DFT results

Formula & Case & Method & Remark & Indium-115 quadrupolar coupling C_Q [MHz] & η (EFG) \\
\hline
a-InGaZnO4 (cooling rate 3 K/ps) & In atom (with a share of the trapped electrons; neighbours O at 2.12, 2.23, 2.25 and 2.41 Å; nearest metal Zn at 2.58 Å; 1.67 Å from the defect) at an O vacancy (charge 0; the missing O was bonded to 1 In, 1 Ga and 1 Zn; nearest metals In at 1.7 Å, Zn at 2.0 Å, Ga at 2.1 Å, Zn at 2.8 Å and Ga at 3.1 Å) & LAK on r2SCAN geometries & such values missed their lab check, which had only other elements; a learned potential made the glass; it may ionize in a larger cell; the sign means little, as η is near 1 & -344 & 0.90 \\